Computed values

1. Ge2S3Se3Zr in Cm: rev-vdW-DF2 energy of formation -0.59 eV/atom
2. Co3NiCu2 in P4mm: LDA net moment 0.89 μB/atom